DFT results

| Crystal | Space group | Method | Shear modulus [GPa] | Young's modulus [GPa] |
|---|---|---|---|---|
| MnAs2O6 | P63/mcm | r²SCAN+U | 53 | 142 |
| Ni₆Ge₃Sb | C2 | r2SCAN | 63 | 166 |
| LiCaMgAl₂SbTe₄ | P1 | r²SCAN+rVV10 | 11 | 29 |
| CuZn2InSe4 | I-42m | r2SCAN | 27 | 70 |
| GdAg₁₂Cd₅InSn₅Te₁₂Se₁₂ | C2 | r²SCAN+rVV10 | 12 | 33 |
| LiInHfZrS₆ | C2/c | r²SCAN+rVV10 | 24 | 63 |
| NaHf₂NS₂ | P3̄m1 | r2SCAN | 65 | 162 |
| RbCa₂La₂BiFe₂TiO₁₂ | P1̄ | r2SCAN | 45 | 110 |
| Li₃InTe₃ | Cmc2₁ | r²SCAN+rVV10 | 7 | 20 |
| Na₁₀TaGaP₆ | P2₁ | r2SCAN | 19 | 49 |
| Mn2GaB2 | Cmmm | r2SCAN | 105 | 251 |
| ScReC2 | P63/mmc | r2SCAN | 197 | 481 |
| BaTh₂W₆Si₆C₃ | P4/mmm | r2SCAN | 98 | 250 |
| NbMo₆S₈ | P1̄ | r2SCAN | 39 | 99 |
| BaTi2As2O | P4/mmm | r2SCAN | 43 | 111 |
| Zr₃C₂As₂ | P3̄m1 | r2SCAN | 86 | 219 |
| HfTaN₃ | R3̄ | r2SCAN | 114 | 297 |
| Er₃WN₃ | P4/nmm | r2SCAN | 139 | 338 |
| Nb₂₉Se₆S₄ | C2/m | r2SCAN | 35 | 94 |
| Ti₃Ru₆AlSi₂ | Immm | r2SCAN | 128 | 328 |
| Na6BiS2 | P-3m1 | r²SCAN+rVV10 | 10 | 26 |
| In₃TeSe₂ | P6₃cm | r²SCAN+rVV10 | 14 | 36 |
| CuZn2Al3O8 | R-3m | r2SCAN | 100 | 258 |
| Sr₂GeAs₄ | I4̄2d | r2SCAN | 15 | 41 |